At the SCC-DFTB (tight binding) level, metallic silver (biaxially strained by +1.5% in the (001) plane, cell otherwise fixed) shows a DOS near E_F (about ±0.2 eV) of 0.346 states/eV per atom, a mean Fermi speed of 11.51 10⁵ m/s, an energy relative to the unstrained structure of 5.657 meV atom⁻¹ and a mean in-plane normal stress in the tension-positive convention of 3.065 GPa. According to LDA (VWN), A15 V₃Ir has a DOS near E_F (about ±0.2 eV) of 0.684 states/eV per atom.